Simulation summary

HSE06 ΔSCF predicts that a Si atom (bonded to 3 O at 1.62 to 1.67 Å and 1 Si at 2.51 Å; 1.4 Å from the defect's centre; 2.4 Å into the amorphous SiO2 from the Si/SiO2 interface at the channel's upper face) at an O vacancy (charge 0; 2.2 Å into the amorphous SiO2 from the Si/SiO2 interface at the channel's upper face) in a stack of ZrO2/SiO2 bilayer on (001) silicon (remark: atoms' shifts narrowly missed their lab check; one small model of the interface; the frozen core made Si's shifts 12% too large in test molecules; includes this model's interface dipole) has a core-level Si 2p binding-energy shift (relative to the mean line inside the Si without the defect) of 3.17 eV.
HSE06-D3(BJ)//r2SCAN+rVV10 gives the reaction Zr* + 4 F* + PMe3(g) → Zr vacancy + ZrF4(PMe3)(g) at a top Zr atom (originally bonded to 6 F) on amorphous ZrF4 (1.39 nm² cell) (remark: not checked against measurements; one site of one small amorphous model) an overall reaction energy per atom removed of 1.82 eV.
RPBE on r2SCAN geometries predicts that Zn_{i} migration in ruthenium monosilicide [Pm-3m] (remark: not checked against measurements) has a migration barrier (in all three dimensions) of 0.90 eV and a solution energy at the highest saddle (against bulk Zn) of 6.98 eV.
HSE06 ΔSCF on r2SCAN+rVV10 geometries gives a C atom (in CHO2; bonded to H and 2 O) of reacted HCOOH (split into CHO2 (on Y) and H (on O)) on fluorinated bixbyite Y2O3(111), with 3.1 bridging F per nm² (coverage 0.52 per nm²) (remark: its lab check passed, but had no case like this; other products may be lower; less sure, as electrons probably drifted into a level that the hole pulls down) a core-level C 1s binding energy (from the vacuum level of the adsorbate-free surface, calibrated to one measured line) of 293.83 eV.
HISS predicts that the titanium–hydrogen complex (Ti_{Si}–H_{i}) in 4H-carborundum (on the quasi-cubic site of Si, net spin 0 μB at charge +1 and 1 μB at charge 0) (remark: one charge is never the lowest (negative U); one vibration describes it poorly; such barriers missed their lab check, and real ones can be far lower) has a Marcus capture barrier (electron capture at charge +1) of 0.21 eV.
r2SCAN+rVV10 on rescaled r2SCAN geometries predicts that B trapped at a vacancy of C in HfC [Fm-3m] (B next to 6 Hf, including the vacancy's formation, B taken from α-rhombohedral B, removed C referred to the pure element) (remark: not checked against measurements) has a solution energy (without zero-point energy) of 1.48 eV.
RPBE//r2SCAN+rVV10 predicts that the reaction H(surface) + 1/2 Cl2(g) → Cl(surface) + 1/2 H2(g) on mixed H/Cl-terminated Ge(100)-(2×1), made from the one-H-per-dimer-atom surface by replacing 0.8 H per nm² with Cl (1.28 nm² cell) (remark: r2SCAN+rVV10 missed its lab check on metals) has a mean reaction energy (from zero up to this coverage) of -1.43 eV.
G0W0@ωB97X-D3(BJ)//ωB97X-D3(BJ) gives gaseous Sn(dmamp)2 (name: bis(1-dimethylamino-2-methyl-2-propoxo)tin) (remark: not checked against measurements) a binding energy of occupied level 20 (counted from the highest, with levels of like energy grouped) of 22.0 eV, a binding energy of occupied level 21 (counted from the highest, with levels of like energy grouped) of 22.5 eV, a binding energy of occupied level 22 (counted from the highest, with levels of like energy grouped) of 23.1 eV, a binding energy of occupied level 23 (counted from the highest, with levels of like energy grouped) of 24.1 eV, a binding energy of occupied level 24 (counted from the highest, with levels of like energy grouped) of 28.4 eV and a binding energy of occupied level 25 (counted from the highest, with levels of like energy grouped) of 29.2 eV.
HSE06 predicts that C on B's site next to Mg on B's site in BN [F-43m] (in its lowest form at each charge) (remark: not checked against measurements) has a transition level above valence band (0/-2) of 5.61 eV, a pressure coefficient of the transition level's height above the valence band (0/-2) of 17 meV/GPa and a pressure coefficient of the transition level's depth below the conduction band (0/-2) of -14 meV/GPa.
PBEsol gives Si-site Co at the commensurate tetragonal WSi2(110)/TiN(111) heterointerface, Ti-terminated on the TiN side (one solute atom per 0.71 nm², matched at 4:9 surface cells, rotated by 0.2°, TiN strained by 1.2% and 0.4%) (remark: not checked against measurements; an idealized interface, with no sites tried inside the TiN) a segregation energy from a substitutional site in bulk WSi2 (negative if bound) (most stable site) of -0.86 eV.
LAK on r2SCAN geometries gives a Zn atom (neighbours O at 1.98, 2.00 and 2.01 Å; H at 1.63 Å; nearest metal Ga at 2.77 Å; 1.63 Å from the defect) at interstitial H (charge -1; as H on metal; nearest metals Zn at 1.6 Å, Ga at 1.8 Å, Ga at 2.9 Å, Zn at 3.1 Å and Zn at 3.2 Å) in amorphous Ga-Zn oxide (Ga:Zn = 2:1) (remark: such values missed their lab check; a learned potential made the glass; usually not the lowest form at this charge) a quadrupole coupling C_Q of ⁶⁷Zn of 18.4 MHz and a field-gradient asymmetry η of 0.76.
r2SCAN+rVV10 gives the band of the antisymmetric Hf-O stretch of O bonded to three Hf (the highest in wavenumber of 3 such; one mode per cell) at the reacting site before the step O-H* + (O)2HfCl2* → (O)3HfCl* + HCl (earlier: HfCl4 binds at O-H and loses Cl as HCl, then the grafted group loses Cl as HCl to another O-H; one surface proton had also moved) on hydroxylated (001)-oriented monoclinic HfO2 surface with 7.6 × 10¹⁴ bridging OH/cm² (1.1 nm² cell) (remark: such values missed their lab check in r2SCAN+rVV10) a harmonic wavenumber of 749 cm-1 and a harmonic wavenumber with D in place of H of 746 cm-1.